Computed values

Crystal, Space group, System, Method, Remark, Result
Ti3Ru2Ir, I4/mmm, "I4/mmm ordered phase, 56% dissimilar pairs", PET-MAD-S 1.6 (machine-learned potential), -, energy relative to the P4/mmm order -9.633 meV/atom
SrRh4P3, P4/mmm, -, MACE-MPA-0 (machine-learned potential), without LO-TO splitting, highest zone-center phonon frequency 345 cm⁻¹
In3Al2PSb4, C2, +3% biaxial strain parallel to (001), SCAN, doubtful: the gap is so narrow that the bands may be inverted, mean electron effective mass 0.03 electron masses
HgMg2S2Se, R3m, -, PET-OMAD-S+D3(BJ) (machine-learned potential), -, formation energy -1.00 eV per atom